DFT results

[TM] TlCuS [P4/nmm], on the lattice of TlCuSe: theoretical bandgap = 0.49 eV
[r2SCAN+D3(BJ)] Zr3S2Se4 [P-3m1], -2% biaxial strain in the (0001) plane: theoretical bandgap = 0.27 eV